- AlCu (R-3m), (11-20)-oriented surface, 8.3 Å film: DFT-LDA work function 4.58 eV
- trigonal tellurium, (0001)-oriented surface, 4.0 Å film: DFT (PBEsol) work function 4.16 eV; vs experiment: Te (P3121): work function 4.7 eV (polycrystal, preferred literature value)
- iron platinum (FePt), (110)-oriented film, about 8 Å thick: DFT (PBE) work function 4.96 eV
- VTeSe (P3m1), ultrathin sheet, 1 layer: PBE+D3(BJ) (remark: doubtful) work function 4.94 eV
- TiNbCN (C2/m), (010)-oriented surface, 7.7 Å film: r2SCAN+rVV10 work function 3.54 eV
- Pb3Sn (P63/mmc), (0001) surface, 11.3 Å film: r2SCAN meta-GGA work function 3.96 eV
- ordered PdGe0.5Si0.5 (Pmn21), (100)-oriented surface, 5.2 Å film: DFT (PBEsol) work function 4.57 eV
- tungsten digermanide (WGe2) (I4/mmm), (001)-oriented surface, 8.2 Å film: r2SCAN+rVV10 work function 4.71 eV